Q: What does PBEsol+DMFT give for BaLaNiPO<sub>6</sub> in Cm?
A: The calculated energy gap is 4.97 eV.

Task: estimate the mBEEF result for SnPt<sub>2</sub>S<sub>4</sub>Se<sub>2</sub> in P3m1 (-0.75% isotropic strain within the (0001) plane).
Answer: calculated energy gap 1.09 eV

Q: What does MS-PBEl give for TaMnCo2 in P4/mmm (spins parallel)?
A: The calculated energy gap is 0.00 eV.

Q: What does RS-DDH give for CsAsCl<sub>6</sub> in F-43m (in the CsVCl<sub>6</sub> lattice)?
A: The calculated energy gap is 4.47 eV.

Q: What does r²SCAN+D4 give for GaBN2 in P-6m2 (at 3 GPa)?
A: The calculated energy gap is 1.29 eV.

Q: What does PBEsol+D3 give for Bi<sub>2</sub>Ge<sub>3</sub>O<sub>9</sub> in P6<sub>3</sub>/m (biaxially strained by -3.6% in the (11-20) plane, cell otherwise fixed)?
A: The calculated energy gap is 2.95 eV.

Task: estimate the HSE result for MgAgGaSe<sub>3</sub> in Cm.
Answer: calculated energy gap 1.29 eV

Task: estimate the rSCAN result for Ga<sub>2</sub>Al<sub>2</sub>AsSb<sub>3</sub> in Fmm2 (Amm2 configuration).
Answer: calculated energy gap 0.60 eV

Task: estimate the RS-DDH result for In<sub>2</sub>Zn<sub>2</sub>O<sub>5</sub> in P-3m1 (in the Sc<sub>2</sub>Zn<sub>2</sub>O<sub>5</sub> lattice).
Answer: calculated energy gap 2.79 eV
In experiments on In2Zn2O5 (phase not stated), the band gap is 2.8 eV (n-type conducting).

Q: What does HSE give for CuNi5Al2 in I4/mmm?
A: The calculated energy gap is 0.00 eV.

Q: What does LAK give for Mo<sub>2</sub>Au in I4/mmm (at 15 gigapascals)?
A: The calculated energy gap is 0.00 eV.

Task: estimate the HSEsol result for LaAgSbF in P4/nmm (remark: doubtful: the gap is so narrow that the bands may be crossed or inverted).
Answer: calculated energy gap 0.13 eV